Computed values

Q: What does PBEsol give for the (100) surface of Pb4Se3Te (Imm2) (6.2 Å film)?
A: The calculated band gap is 0.99 eV.

Task: estimate the PBEsol result for La₃Rh₂NiSn₃ (No. 189).
Answer: calculated band gap 0.00 eV

Q: What does r2SCAN give for the (10-10) surface of In2AlAs3 (P63mc) (3.6 Å film)?
A: The calculated band gap is 1.94 eV.

Q: What does HSE06 give for Cu3Al4 (R3m)?
A: The calculated band gap is 0.00 eV.